Calculated properties

DFT (PBEsol) gives Pb<sub>6</sub>Se<sub>5</sub> (space group C2/m) a mean density of states in a window of roughly ±0.4 eV centred on E<sub>F</sub> of 0.236 states/eV per atom.

GAM gives Pt<sub>2</sub>VMoSe<sub>8</sub> (space group P2/m) a mean density of states in a window of roughly ±0.4 eV centred on E<sub>F</sub> of 0.527 states/eV per atom, a spin polarisation in the vicinity of the Fermi level of 50.87 % and a largest atomic spin magnetic moment of 1.719 μB.

DFT (PBEsol) gives Cu6AgAuZn4 (space group I4/mmm) a mean density of states in a window of roughly ±0.4 eV centred on E<sub>F</sub> of 0.271 states/eV per atom.

HISS predicts that W<sub>5</sub>Se<sub>6</sub>Te<sub>4</sub> (space group P-3m1) (using the Pt<sub>5</sub>Se<sub>6</sub>Te<sub>4</sub> cell parameters) has a mean density of states in a window of roughly ±0.4 eV centred on E<sub>F</sub> of 0.507 states/eV per atom.

MS-B86bl gives Ag<sub>3</sub>Ni<sub>12</sub>Co (space group P4/mmm) a mean density of states in a window of roughly ±0.4 eV centred on E<sub>F</sub> of 1.048 states/eV per atom, a spin polarisation in the vicinity of the Fermi level of -66.86 % and a largest atomic spin magnetic moment of 2.024 μB.

DFT (r2SCAN) gives Ni<sub>2</sub>AlRu<sub>6</sub>Nb<sub>3</sub> (space group Immm) (using the Nb<sub>3</sub>Ru<sub>6</sub>Ti<sub>2</sub>Al cell parameters) a mean density of states in a window of roughly ±0.4 eV centred on E<sub>F</sub> of 1.124 states/eV per atom.

DFT (PBEsol) gives ZrRe<sub>3</sub>S<sub>4</sub>Te<sub>4</sub> (space group R3m) a mean density of states in a window of roughly ±0.4 eV centred on E<sub>F</sub> of 0.444 states/eV per atom.

hybrid DFT (HSE06) predicts that Bi<sub>2</sub>InSe<sub>4</sub> (space group Pbam) has a mean density of states in a window of roughly ±0.4 eV centred on E<sub>F</sub> of 0.259 states/eV per atom.